First-principles data

r2SCAN molecular dynamics gives the recoil ejection of S from the surface of initially bare Cu(110), then modified (added S: 16.7 per nm²) (kick along the outward normal to the S atom, which has 4 S-Cu bonds to the surface and is outermost, 0.72 nm² cell at 0 K) (remark: this method missed its lab check on differences between elements' cohesive energies; from the kinematics of one elastic head-on hit from behind, so not a sputtering threshold) a kinematic minimum of the He ion energy for producing the threshold recoil of 14.1 eV, a kinematic minimum of the Ne ion energy for producing the threshold recoil of 5.89 eV, a kinematic minimum of the Ar ion energy for producing the threshold recoil of 5.65 eV, a kinematic minimum of the Kr ion energy for producing the threshold recoil of 6.98 eV, a kinematic minimum of the Xe ion energy for producing the threshold recoil of 8.85 eV and a minimum electron kinetic energy needed to reach the recoil threshold of 76.0 keV.
r2SCAN molecular dynamics gives the recoil ejection of F from the surface of initially bare Al(111), then modified (added F: 14.5 per nm²) (kick along the outward normal to the F atom, which has 1 F-Al bond to the surface and is outermost, 0.83 nm² cell at 0 K) (remark: this method missed its lab check on differences between elements' cohesive energies; may be off, as the trajectory didn't conserve energy well; from the kinematics of one elastic head-on hit from behind, so not a sputtering threshold) a kinematic minimum of the He ion energy for producing the threshold recoil of 14.8 eV, a kinematic minimum of the Ne ion energy for producing the threshold recoil of 8.53 eV, a kinematic minimum of the Ar ion energy for producing the threshold recoil of 9.75 eV, a kinematic minimum of the Kr ion energy for producing the threshold recoil of 14.1 eV, a kinematic minimum of the Xe ion energy for producing the threshold recoil of 19.3 eV and a minimum electron kinetic energy needed to reach the recoil threshold of 69.1 keV.